hydroxylated monoclinic ZrO2(-111), with 4.5 bridging OH per nm², H2O adsorbed on a full inhibitor layer of acetic acid (bound by AcOH + OH* → C2H3O2* + H2O; 4.5 per nm²), 1.33 nm² cell
functional: r2SCAN+rVV10
shortest distance from the molecule's O to the surface's Zr: 2.37 Å
shortest distance from the molecule's H to the surface's O: 1.85 Å
net molecular charge in the adsorbed state (Bader partitioning): 0.02 e